Simulation summary

## α-cristobalite SiO₂(101) surface with 4.9 single silanol groups per nm², band of the Si-O stretch of OH bonded to Si (mixed with the motion of the slab's own bonds; the higher in wavenumber of 2 such; 2 modes per cell) at the reacting site after the step O-SiMe3* + ZrCl4 → O-ZrCl3* + SiMe3Cl (earlier: SiMe3(NMe2) binds at O-H and loses NMe2 as HNMe2), cell area 1.6 nm²
DFT-PBEsol results
remark: such values missed their lab check in r2SCAN+rVV10; the product may have lower forms
intensity-weighted harmonic frequency ΣI_iω_i/ΣI_i: 971 cm^-1